Simulation summary

La10MgTi7O30 [P3]; HSE06; theoretical least direct gap 4.12 eV; density 6.28 g/cm³; energy above competing phases 31 meV/atom
MgTe2O5 [Pbcn, No. 60]; r2SCAN; theoretical least direct gap 2.74 eV
HgCdSeS [R3m]; HSE06; theoretical least direct gap 0.66 eV
Li2HgSnSe4 [I-42m, No. 121]; HSE06; theoretical least direct gap 1.78 eV [lab value: Li2HgSnSe4 (Pmn21): band gap = 1.93 eV (single crystal)]
BaLu2O4 [Pnma, No. 62]; HSE06; theoretical least direct gap 4.70 eV
Ba2LuBiO6 [R-3, No. 148]; r2SCAN; theoretical least direct gap 2.51 eV
Mg2GaAsN4 [Pmn21]; HSE06; theoretical least direct gap 3.59 eV; density 4.41 g/cm³; energy above competing phases 12 meV/atom
ZnSbO3 [R3, No. 146]; HSE06; theoretical least direct gap 3.03 eV
C6N4 [P42/mnm]; HSE06; theoretical least direct gap 3.96 eV; density 1.00 g/cm³; energy above competing phases 686 meV/atom
Pb3ZrTi2O9 [Pmm2]; HSE06; theoretical least direct gap 3.62 eV
Si2BP [I-42d, No. 122]; r2SCANh; theoretical least direct gap 1.00 eV; density 2.69 g/cm³; energy above competing phases 40 meV/atom
calcium metavanadate [C2/m, No. 12]; HSE06; theoretical least direct gap 4.44 eV